Compound	System	Theory	Remark	Result
low-density a-InGaZnO4 model with ρ = 5.24 g·cm⁻³	Ga atom (with a share of the trapped electrons; neighbours O at 1.90, 1.91 and 2.06 Å; nearest metal Zn at 2.50 Å; 1.68 Å from the defect) at an O vacancy (charge 0; the missing O was bonded to 2 Ga and 1 Zn; nearest metals Zn at 1.4 Å, Ga at 1.7 Å, Ga at 2.8 Å, Ga at 3.6 Å and In at 3.7 Å)	LAK on r2SCAN geometries	such values missed their lab check; a learned potential made the glass	C_Q (e²qQ/h) of ⁷¹Ga -31.7 MHz; quadrupole asymmetry parameter η 0.58
a-InGaZnO (In:Ga:Zn = 1:2:1)	Ga atom (bonded to 5 O at 1.85 to 2.09 Å), quenched, defect-free, sample ID 3	r²SCAN	such values missed their lab check; a learned potential made the glass	C_Q (e²qQ/h) of ⁷¹Ga 16.1 MHz; quadrupole asymmetry parameter η 0.32
Ga2O3 (amorphous)	Ga atom (bonded to 4 O; to 5 O without the defect; 3.80 Å from the defect) at an O vacancy (charge +2; the missing O was bonded to 3 Ga; nearest metals Ga at 2.1 Å, Ga at 2.4 Å, Ga at 3.0 Å, Ga at 3.2 Å and Ga at 3.5 Å)	HSE06 on r2SCAN geometries	such values missed their lab check; a learned potential made the glass; the structure isn't a minimum in HSE06; includes a lasting rearrangement of the glass	C_Q (e²qQ/h) of ⁷¹Ga 24.7 MHz